{"compound": "O-vacancy defect near the interface of an amorphous ZrO2 film on amorphous Al2O3", "system": "1.1 Å deep in the a-Al2O3 layer measured from interface 2, bonded to 2 Al and 1 Zr", "method": "TASK", "remark": "one site in one model; a lower structure may be missing; the same calculation in HSE06 missed its lab check", "(+2/0) charge transition level above the a-ZrO2 VBM [eV]": 3.57}